OH-terminated α-cristobalite SiO<sub>2</sub>(101), 4.9 single SiOH/nm², reaction Mg-O-H* + HfCl4 → Mg-O-HfCl3* + HCl (next cycle's ligand exchange; following O-H* + MgCp2 → O-Mg(C5H5)* + CpH and then O-Mg(C5H5)* + H2O → O-Mg(OH)* + CpH; the grafted Mg is bonded to two O and one OH of the surface), A = 1.63 nm² per surface cell
functional: RPBE//r²SCAN+rVV10
remark: not checked against measurements; other bonds change too; the reference surface relaxed to a lower form
adsorption energy before reaction (negative if bound): -0.57 eV
reaction energy (from the separated reactants to the separated products): 0.12 eV
reaction energy (from the separated reactants to the adsorbed products, before desorption): -0.09 eV
desorption energy of the gaseous product: 0.21 eV

CH<sub>3</sub>-functionalized silicon (111) with a single Si-CH<sub>3</sub> bond at each outermost atom, etch step (*Si)3Si(CH3) + HF(g) → (*Si)3SiF + CH4(g) (HF replacing CH3), simulation cell of 1.15 nm²
functional: HSE06-D3(BJ)//r²SCAN+rVV10 with a ωB97M-V cluster correction
remark: not checked against measurements
adsorption energy before reaction (negative if bound): -0.12 eV
reaction energy (from the separated reactants to the separated products): -1.37 eV
reaction energy (from the separated reactants to the adsorbed products, before desorption): -1.48 eV
desorption energy of the gaseous product: 0.11 eV